Simulation summary

crystal; case; method; remark; solution energy at the easiest hop's saddle against bulk Ga [eV]
Ga interstitial in a-Ni₅₀Ta₅₀; relaxed from the largest voids, site-averaged; PBEsol on r2SCAN geometries; "not checked against measurements; a learned potential made the glass; some hops end in hardly any well"; 1.26